First-principles data

a CO overlayer on the Al-terminated (110) face of γ-TiAl (surface cell area 1.37 nm²) was studied in rev-vdW-DF2, where its eΦ at an adsorbate coverage of 17.5 per nm² equals 5.09 eV and its mean Bader charge per adsorbate at 17.5 per nm² equals -0.69 e.
an adsorbed CN layer on the Si-terminated (210) surface of HfSi (lattice constants b < c < a) (surface cell area 1.07 nm²) was studied in rev-vdW-DF2, where its eΦ at an adsorbate coverage of 5.6 per nm² equals 6.12 eV, its mean Bader charge per adsorbate at 5.6 per nm² equals -0.93 e, its eΦ at an adsorbate coverage of 13.1 per nm² equals 8.05 eV and its mean Bader charge per adsorbate at 13.1 per nm² equals -0.87 e.
Within r2SCAN ΔSCF on r2SCAN+rVV10 geometries, a C atom (bonded to 2 H and 2 C; one of 2 alike) of intact adsorbed 3-hexyne on Ru(0001) slab with an ordered (2×2) overlayer of O adatoms in threefold hcp positions (¼ monolayer) (adsorbed at a surface density of 0.99 × 10¹⁴ per cm²) (remark: its lab check passed, but had no case like this) is found to have a C 1s binding energy (referenced to the Fermi level, calibrated to one measured line) of 284.63 eV.
Mo(CH3NCH2)/Mo(110) was studied in optB88-vdW//rev-vdW-DF2 (remark: the same calculation in rev-vdW-DF2 missed its lab check), where its formation energy referenced to solid Mo and gas-phase CH4, NH3 and H2 equals 1.67 eV.
Within PBEsol on HSE06 geometries, a vacancy of Ge next to interstitial F in diamond-cubic Ge (Fd-3m) (at the measured lattice, charge -2, spin 1/2, about C1 symmetry, nucleus: Ge with 4 Ge at 2.46 to 2.52 Å, 2.52 Å from the atom with the most spin) (remark: probably depends on the cell's size; sensitive to the k-mesh) is found to have a net unpaired spin inside the atomic Voronoi polyhedron of 0.048 electrons.
the second transition state of Hf-O bond rupture in the wet etching of HfO2 by aqueous H2PO4⁻ (cluster model Hf(OH)3-OHf(OH)3) (3 further explicit waters, etchant at 1 mol/L, a path on which the metal first binds the new group; at this point: H transfer) was studied in B3LYP-D4/C-PCM, where its Hf–O_LG distance (LG: leaving group) equals 2.008 Å and its imaginary frequency magnitude equals 464 cm⁻¹.
the transition state for gas-phase ligand exchange between MoI4 and SiH2Cl2 to give MoClI3 and SiH2ClI (along the triplet reaction path) was studied in ωB97X-D3(BJ), where its distance between the Si and I atoms of the bond being made equals 2.71 Å and its Mayer bond index for the forming Si-I bond equals 0.64.
tetragonal intermetallic Sc2Au2Sn (P4/mbm) (r2SCAN lattice parameters and atomic positions) was studied in r2SCAN with spin–orbit coupling + Boltzmann transport with a constant mean free path (remark: the same calculation in r2SCAN missed its lab check; so anisotropic that a polycrystal's value can lie far from the mean), where its 295 K Hall concentration (unsigned, from the mean Hall coefficient) equals 2.36 ×10²² cm⁻³ and its μ_H(295 K) per nm of mean free path equals 1.38 cm2/V·s.